Calculated properties

Compound	Case	Theory	Remark	Energy barrier measured from the adsorbed state [eV]	Relative energy of the transition state (zero = separated reactants) [eV]	Reverse barrier height Eb,rev [eV]	Effective energy barrier (largest climb from any state to any later state on the path) [eV]
bare TiN(100)	reaction Si2H6 → SiH3* + SiH3* (dissociative adsorption), 1.16 nm² cell	RPBE//r2SCAN+rVV10	r2SCAN+rVV10 missed its lab check on barriers	0.37	0.64	0.22	0.64